DFT results

Zn2Sn2P3Sb (space group C2) by PBEsol+D3(BJ) → hole mass (harmonic mean over directions) 0.107 m_e
Hg2I4BrCl (space group P1) by rVV10 (remark: doubtful) → hole mass (harmonic mean over directions) 1.369 m_e
NaInS2 (space group P-3m1) by r2SCAN meta-GGA → hole mass (harmonic mean over directions) 0.712 m_e
LiYNiSi (lithium yttrium nickel silicide) (space group F-43m) by r2SCAN meta-GGA → hole mass (harmonic mean over directions) 0.347 m_e
K2Sn2Se5S (space group P1) by DFT-LDA → hole mass (harmonic mean over directions) 1.102 m_e, energy of mixing from KSnS3 and KSnSe3 in the P-1 structure 8.611 meV/atom
Pb2Ge3SeTe4 (space group Imm2) by r2SCAN+rVV10 → hole mass (harmonic mean over directions) 0.181 m_e
Sr4PbS5 (strontium lead sulfide) (space group I4/m) by r2SCAN meta-GGA (remark: doubtful) → hole mass (harmonic mean over directions) 0.458 m_e
AgInGeS4 (space group I-4) by r2SCAN meta-GGA (remark: doubtful) → hole mass (harmonic mean over directions) 1.009 m_e
SrLa2S2H4 (space group I4/mmm) by PBEsol+D3(BJ)+SOC → hole mass (harmonic mean over directions) 0.387 m_e, shear modulus (Hill average) 47.48 GPa, Young's modulus (Hill average) 116.7 GPa, elastic constant C11 155.7 GPa, elastic constant C12 52.41 GPa
YZn2SbO6 (space group R3) by DFT (PBEsol) (remark: doubtful) → hole mass (harmonic mean over directions) 4.091 m_e
ZrHf2O6 (zirconium hafnium oxide) (space group Cm) by DFT (PBEsol) → hole mass (harmonic mean over directions) 2.939 m_e
ZnPSeS2 (space group C2/m) by r2SCAN+D3(BJ) → hole mass (harmonic mean over directions) 0.628 m_e
BaPtSe6 (space group P-1) by r2SCAN meta-GGA → hole mass (harmonic mean over directions) 0.799 m_e
Na2CaSnCl6 (space group R3) by r2SCAN meta-GGA → hole mass (harmonic mean over directions) 3.360 m_e
RaPbSeO6 (space group P312) by r2SCAN meta-GGA (remark: doubtful) → hole mass (harmonic mean over directions) 6.369 m_e
Sc4GeO8 (space group C2/m) by DFT (PBEsol) (remark: doubtful) → hole mass (harmonic mean over directions) 6.340 m_e